First-principles data

RPBE//r2SCAN+rVV10 predicts that the reaction Ta-O-H* + HfCl4 → Ta-O-HfCl3* + HCl (next cycle's ligand exchange; following O-H* + TaCl5 → O-TaCl4* + HCl and then O-TaCl4* + H2O → O-TaCl3(OH)* + HCl and then O-TaCl3(OH)* + H2O → O-TaCl2(OH)2* + HCl and then O-TaCl2(OH)2* + H2O → O-TaCl(OH)3* + HCl and then O-TaCl(OH)3* + H2O → O-Ta(OH)4* + HCl; the grafted Ta is bonded to one O and one OH of the surface) on OH-terminated α-cristobalite SiO2(101), 4.9 single SiOH/nm² (1.63 nm² cell) (remark: not checked against measurements) has an energy of adsorption before reaction, with negative values for bound states of -0.77 eV, a ΔE_rxn from the separated reactants to the separated products of -0.09 eV, an overall reaction energy at the best site found, separated reactants to separated products of -0.17 eV, an E(adsorbed products) − E(separated reactants), before desorption of 0.13 eV and an E_des of the gaseous product of -0.22 eV. HSE06-D3(BJ)//r2SCAN+rVV10 with a CCSD(T) cluster correction predicts that the etch step (*Si)3Si• + HBr(g) → (*Si)3SiBr + H(g) (the dangling bond taking Br from HBr) on Si(111):H (1 H per top Si) (1.15 nm² cell) (remark: not checked against measurements) has an energy change on adsorption of the intact reactant (negative if bound) of -0.11 eV, a ΔE (separated reactants → separated products) of 0.17 eV, a reaction energy ΔE_r (free reactants to adsorbed products, desorption excluded) of 0.19 eV and a desorption energy of the gas-phase product of -0.02 eV.